β-gallium oxide (C2/m), Mg$_\text{Ga}$–Cl$_\text{O}$, charge 0, on the Ga site with 6 O at 1.94 to 2.07 Å and the O site with 3 Ga at 1.84 to 1.94 Å, atom: Mg with 5 O at 1.96 to 2.14 Å and 1 Cl at 2.40 Å, part of the defect by PBEsol ΔSCF on r²SCAN geometries (remark: such values missed their lab check, which had only other elements; the frozen core may make Mg's shifts 10 to 20% too large) -> Mg 2p core-level shift with respect to Mg_Ga in the -1 charge state 0.63 eV
B1 magnesium oxide, Pt$_\text{Mg}$ defect, charge -2, atom: Mg with 4 O at 1.98 to 2.17 Å and 1 Pt at 2.34 Å, 2.3 Å from the defect by r²SCAN ΔSCF (remark: such values missed their lab check, which had only other elements; the frozen core may make Mg's shifts 10 to 20% too large) -> Mg 2p XPS chemical shift relative to the defect-free host -1.29 eV, initial-state contribution to the Mg 2p core-level shift relative to the perfect crystal -0.91 eV, final-state contribution to the Mg 2p core-level shift relative to the perfect crystal -0.38 eV
m-hafnium oxide, W$_\text{Hf}$–Mg$_\text{Hf}$, charge 0, atom: Mg with 7 O at 2.04 to 2.38 Å, part of the defect by r²SCAN ΔSCF (remark: such values missed their lab check, which had only other elements; the frozen core may make Mg's shifts 10 to 20% too large) -> Mg 2p core-level shift with respect to Mg_Hf in the -2 charge state 0.62 eV, Mg 2p BE shift due to initial-state effects, relative to the Mg-on-Hf defect at q = -2 0.62 eV, core-hole screening contribution to the Mg 2p binding-energy shift with respect to substitutional Mg_Hf with charge -2 0.00 eV
4H-silicon carbide, Mg$_\text{Si}$–Cl$_\text{C}$, 4H polytype, charge -1, on the C site with 4 Si at 1.88 to 1.90 Å and the Si site with 4 C at 1.88 to 1.89 Å, atom: Mg with 3 C at 2.02 to 2.03 Å and 1 Cl at 2.30 Å, part of the defect by r²SCAN ΔSCF (remark: such values missed their lab check, which had only other elements; the frozen core may make Mg's shifts 10 to 20% too large) -> Mg 2p core-level shift with respect to Mg_Si in the -2 charge state 1.20 eV, Mg 2p BE shift due to initial-state effects, relative to the Mg-on-Si defect at q = -2 1.18 eV, core-hole screening contribution to the Mg 2p binding-energy shift with respect to substitutional Mg_Si with charge -2 0.02 eV
zinc-blende gallium arsenide, N$_\text{As}$–Mg$_\text{Ga}$, charge -1, atom: Mg with 1 N at 2.12 Å and 3 As at 2.62 Å, part of the defect by PBEsol ΔSCF on r²SCAN geometries (remark: such values missed their lab check, which had only other elements; one k-point can split like atoms by about 0.3 eV; the frozen core may make Mg's shifts 10 to 20% too large) -> Mg 2p core-level shift with respect to Mg_Ga in the -1 charge state 0.59 eV
cubic indium oxide, W$_\text{In}$–Mg$_\text{In}$, charge +2, on the In site with 6 O at 2.18 Å and the In site with 6 O at 2.13 to 2.23 Å, atom: Mg with 6 O at 2.04 to 2.51 Å, part of the defect by PBEsol ΔSCF on r²SCAN geometries (remark: such values missed their lab check, which had only other elements; the frozen core may make Mg's shifts 10 to 20% too large) -> Mg 2p core-level shift with respect to Mg_In in the -1 charge state 1.25 eV
beta-silicon nitride, Mg$_\text{Si}$–Hf$_\text{Si}$, charge 0, atom: Mg with 4 N at 1.92 to 2.13 Å, part of the defect by r²SCAN ΔSCF (remark: such values missed their lab check, which had only other elements; the frozen core may make Mg's shifts 10 to 20% too large) -> Mg 2p core-level shift with respect to Mg_Si in the -2 charge state 1.65 eV, Mg 2p BE shift due to initial-state effects, relative to the Mg-on-Si defect at q = -2 1.67 eV, core-hole screening contribution to the Mg 2p binding-energy shift with respect to substitutional Mg_Si with charge -2 -0.02 eV